Crystal, Case, Method, Result
aqueous-phase [Cr(OH)2(H2O)4]+, "geometry: octahedral, multiplicity: 4", ωB97M-V/SMD//B3LYP-D4 with no outer waters, intrinsic atomic orbital charge on Cr 1.53 e; mean intrinsic atomic orbital charge per hydroxide ligand -0.58 e; mean intrinsic atomic orbital charge per water ligand 0.16 e; intrinsic atomic orbital charge on the most positive H 0.440 e; spin population on Cr 2.89
aqueous [Cr(OH)(H2O)5]²⁺, "octahedral, quartet", ωB97M-V/SMD//B3LYP-D4 with no outer waters, intrinsic atomic orbital charge on Cr 1.58 e; mean intrinsic atomic orbital charge per water ligand 0.19 e; intrinsic atomic orbital charge on the hydroxide ligand -0.53 e; intrinsic atomic orbital charge on the most positive H 0.449 e; spin population on Cr 2.90
[CrF3(OH)(H2O)2]- in aqueous media, "geometry: octahedral, multiplicity: 4", ωB97M-V/SMD//B3LYP-D4 with no outer waters, intrinsic atomic orbital charge on Cr 1.58 e; mean intrinsic atomic orbital charge per F ligand -0.73 e; mean intrinsic atomic orbital charge per water ligand 0.12 e; intrinsic atomic orbital charge on the hydroxide ligand -0.64 e; intrinsic atomic orbital charge on the most positive H 0.430 e; spin population on Cr 2.84
[Cr(NH3)(H2O)5]³⁺(aq), "geometry: octahedral, multiplicity: 4", ωB97M-V/SMD//B3LYP-D4 with no outer waters, intrinsic atomic orbital charge on Cr 1.61 e; intrinsic atomic orbital charge on the ammonia ligand 0.30 e; mean intrinsic atomic orbital charge per water ligand 0.22 e; intrinsic atomic orbital charge on the most positive H 0.457 e; spin population on Cr 2.98